First-principles data

According to RPBE, orthorhombic Ti₄ZnGa₃ (space group Fmmm, #69) (remark: −1.63 eV and −1.84 eV on other faces) has an adsorption energy of OH by RPBE of -0.999 eV.

At the r2SCAN+rVV10 level, tetragonal Ba₅Y₈Zn₄O₂₁ (space group I4/m, #87) shows a calculated band gap of 3.8 eV.

At the r2SCAN+U level, monoclinic Li₄Ni₂Si₃O₁₀ (space group C2/c, #15) shows a net moment of 0.0 μB per atom.

At the r2SCAN+U, at the ground state's structure level, orthorhombic Y₃AlO₆ (space group Cmc2₁, #36) shows an estimated depth of Ce³⁺'s 5d level below the conduction band of 0.81 eV.